optB88-vdW predicts that the Hf_Ca defect in Ca2Rh3CuSb4 (space group C222) (substituted fraction x = 1/6) has a DOS near E_F (about ±0.4 eV) of 0.534 states/eV per atom.
r²SCAN+SOC predicts that the In_Zn defect (8-fold site) in Ir2AuZn3 (space group C2/m) (substituted fraction x = 1/12) has a DOS near E_F (about ±0.4 eV) of 0.220 states/eV per atom.
PBEsol predicts that the Nb_Ta defect in Cs2TaClBr5 (space group I4mm) (substituted fraction x = 1/4) has a DOS near E_F (about ±0.4 eV) of 0.760 states/eV per atom.
LDA predicts that Au3Bi5Sb (space group P31m) has a DOS near E_F (about ±0.4 eV) of 0.497 states/eV per atom.
optPBE-vdW gives Pd14InSb (space group P4/mmm) a DOS near E_F (about ±0.4 eV) of 1.114 states/eV per atom.
SCAN predicts that Fe4RuSi7 (space group Amm2) (dopants far apart) has a DOS near E_F (about ±0.4 eV) of 0.539 states/eV per atom.
TM predicts that the neutral V_Pt defect (next to 2 Cr, 8 Pt and 2 Sb) in CrPt6Sb (space group P4/mmm) (periodic cell with 32 atoms) has a DOS near E_F (about ±0.4 eV) of 0.846 states/eV per atom, a spin polarization near the Fermi level of 45.60 %, a cell spin magnetic moment of 13.59 μ_B and a max. atomic spin moment m_s of 3.016 μ_B.
r2SCAN predicts that spinel FeRh2S4 has a DOS near E_F (about ±0.4 eV) of 0.605 states/eV per atom.
N12 gives Sr4YSe5 (space group I4/m) a DOS near E_F (about ±0.4 eV) of 0.266 states/eV per atom.
PBEsol predicts that Hf3CoNi2Al3 (space group P-62m) has a DOS near E_F (about ±0.4 eV) of 0.644 states/eV per atom and a largest normal-mode wavenumber at the simulation cell's Brillouin-zone center of 340.6 cm⁻¹.
PBEsol gives NbWIr3Co3 (space group Amm2) a DOS near E_F (about ±0.4 eV) of 0.726 states/eV per atom and a max. atomic spin moment m_s of 0.000 μ_B.
r2SCAN predicts that As substituting for N in Hf4InGaN2 (space group P-6m2) (1 in 8) has a DOS near E_F (about ±0.4 eV) of 0.324 states/eV per atom.
r2SCAN predicts that a neutral C vacancy (next to 1 Mo and 3 Si) in MoSi7C8 (space group I-4m2) (32-atom cell) has a DOS near E_F (about ±0.4 eV) of 0.126 states/eV per atom, a spin polarization near the Fermi level of 49.23 %, a cell spin magnetic moment of 2.827 μ_B and a max. atomic spin moment m_s of 1.007 μ_B.
M11-L predicts that NbW3S2Se6 (space group Imm2) has a DOS near E_F (about ±0.4 eV) of 0.331 states/eV per atom.
HSE06 predicts that the neutral V_Ca defect in Ba3CaGa3 (space group P63/mmc) (periodic cell with 42 atoms) has a DOS near E_F (about ±0.4 eV) of 0.509 states/eV per atom.
r2SCAN gives Fe7GaN2 (space group Fm-3m) a DOS near E_F (about ±0.4 eV) of 0.691 states/eV per atom, a spin polarization near the Fermi level of -66.20 % and a max. atomic spin moment m_s of 3.088 μ_B.
r²SCAN+SOC gives Cl substituting for C (site 1 of 4) in Ta7NbC8 (space group R-3m) (4.17% Cl) a DOS near E_F (about ±0.4 eV) of 0.306 states/eV per atom.
LDA gives the Co_Pt defect in TaMoRu3Pt3 (space group P-6m2) (substituted fraction x = 1/9) a DOS near E_F (about ±0.4 eV) of 0.686 states/eV per atom.
HSE06 predicts that the Hf_Zr defect in YZrCo2 (space group P4/mmm) (substituted fraction x = 1/8) has a DOS near E_F (about ±0.4 eV) of 0.444 states/eV per atom, a spin polarization near the Fermi level of 22.42 %, a cell spin magnetic moment of 11.46 μ_B and a max. atomic spin moment m_s of 1.611 μ_B.
PBEsol predicts that Cu substituting for Pt in Zr4PtAg (space group P4/mmm) (1 in 4) has a DOS near E_F (about ±0.4 eV) of 0.681 states/eV per atom.
AM05 predicts that HfWZn4 (space group F-43m) (remark: doubtful: the average over energy may be far from the value at the Fermi level itself, and can even change the other way) has a DOS near E_F (about ±0.4 eV) of 0.643 states/eV per atom.
HSE06 predicts that Ca2Pd3Ag (space group R-3m) has a DOS near E_F (about ±0.4 eV) of 0.312 states/eV per atom.
r2SCAN gives Mg4Bi3 (space group I-43d) a DOS near E_F (about ±0.4 eV) of 0.483 states/eV per atom.
rev-vdW-DF2 predicts that Ba2Ag3ZnAl4 (space group P-4m2) has a DOS near E_F (about ±0.4 eV) of 0.620 states/eV per atom.
LDA gives the neutral Pd_Pt defect (site 2 of 4) in Pt9Pd2Au (space group P4/mmm) (periodic cell with 24 atoms) a DOS near E_F (about ±0.4 eV) of 1.514 states/eV per atom.
r2SCAN gives the Nb_Ta defect in Ta2Mn3Ge (space group R-3m) (substituted fraction x = 1/8) a DOS near E_F (about ±0.4 eV) of 0.720 states/eV per atom, a spin polarization near the Fermi level of 5.18 %, a cell spin magnetic moment of 18.81 μ_B and a max. atomic spin moment m_s of 2.093 μ_B.
r2SCAN gives Y2Mo2O7 (space group Fd-3m) a DOS near E_F (about ±0.4 eV) of 0.224 states/eV per atom, a spin polarization near the Fermi level of 99.98 % and a max. atomic spin moment m_s of 1.140 μ_B.
HSEsol gives rock-salt InP (space group Fm-3m) a DOS near E_F (about ±0.4 eV) of 0.408 states/eV per atom.
r²SCAN+SOC predicts that TiPdZnAl (space group F-43m) has a DOS near E_F (about ±0.4 eV) of 0.552 states/eV per atom.
r2SCAN gives the neutral Rh_i defect in Sr2RhPt3Si4 (space group P-4m2) (periodic cell with 30 atoms) a DOS near E_F (about ±0.4 eV) of 0.445 states/eV per atom.
HSE12s predicts that TaPt2S2Se4 (space group P3m1) has a DOS near E_F (about ±0.4 eV) of 0.189 states/eV per atom.
PBEsol gives the Sc_Ti defect in HfW2TiSi4 (space group Pm) (substituted fraction x = 1/4) a DOS near E_F (about ±0.4 eV) of 0.488 states/eV per atom.